Simulation summary

According to PBEsol+D3, C26H12Te8 in P-1 (remark: doubtful) has an average electron effective mass of 2.84 m_0.

At the r2SCAN+D3(BJ) level, C18H8N4O2 in C2/m, No. 12 (at 2 GPa) (remark: doubtful) shows an average electron effective mass of 1.30 m_0.

At the r2SCAN+D3(BJ) level, SiH3F (silyl fluoride) in P21/c, No. 14 (remark: doubtful) shows an average electron effective mass of 0.90 m_0.

According to DFT (LDA), Hg3Mg5S7Se in P3m1 (-2% biaxial strain in the (0001) plane) has an average electron effective mass of 0.14 m_0.

At the hybrid DFT (HSE06) level, Cd3 S1 Te3 Zn1 in R3m, No. 160 shows an average electron effective mass of 0.13 m_0.

At the DFT (LDA) level, In4 Se4 Sn1 in Pa-3, No. 205 shows an average electron effective mass of 0.10 m_0.

According to r2SCAN+D3(BJ), C2H6Zn in P21/c has an average electron effective mass of 0.72 m_0.

According to r2SCAN+D3(BJ), Al2 Ga1 Te3 in C2/m, No. 12 (remark: doubtful) has an average electron effective mass of 0.45 m_0.

According to rVV10, C2H4As4 in Cc has an average electron effective mass of 0.74 m_0.

According to N12, O6 Sr1 Te1 Zr1 in P312, No. 149 has an average electron effective mass of 0.63 m_0.

At the DFT (PBEsol) level, SrGe4Se4S in Immm (remark: doubtful) shows an average electron effective mass of 0.11 m_0.

At the DFT (r2SCAN) level, YH3 in Pmmn shows an average electron effective mass of 0.46 m_0.

At the TASK level, Hg1 Li2 S2 Se2 Si1 in Fmm2, No. 42 shows an average electron effective mass of 0.27 m_0.

According to DFT (PBEsol), H1 Li2 P1 Se4 in P1, No. 1 has an average electron effective mass of 1.08 m_0.

According to DFT (r2SCAN), Co2P2O7 (cobalt(II) pyrophosphate) in P21/c, No. 14 (remark: doubtful) has an average electron effective mass of 8.73 m_0.

According to DFT (PBEsol), Pb5 S2 Te4 Zn1 in Cm, No. 8 has an average electron effective mass of 0.63 m_0.

At the DFT (PBEsol) level, CsBe4As3 in P4/mmm shows an average electron effective mass of 0.35 m_0.

At the DFT (PBEsol) level, O8 Pb1 Zn7 in P3m1, No. 156 shows an average electron effective mass of 0.64 m_0.

At the GFN1-xTB (tight binding) level, Si2CN4 in Aea2 (-3% biaxial strain in the (010) plane) shows an average electron effective mass of 1.60 m_0.

At the DFT (r2SCAN) level, SrB2O4 in Cccm (on the lattice of CaB2O4) shows an average electron effective mass of 0.90 m_0.

At the HLE16 level, In1 N2 Sc1 in P-3m1, No. 164 (on the lattice of GaScN2) (remark: doubtful) shows an average electron effective mass of 0.29 m_0.

At the DFT (r2SCAN) level, Au1 Li2 S2 Se2 Ta1 in Fmm2, No. 42 shows an average electron effective mass of 0.37 m_0.

At the optB88-vdW level, C7H3F2N in P21/m, No. 11 (at 3 GPa) shows an average electron effective mass of 2.09 m_0.

At the GLLB-SC level, Na2Ga2SeTe3 in Fmm2 (+2.4% biaxial strain in the (010) plane) shows an average electron effective mass of 0.27 m_0.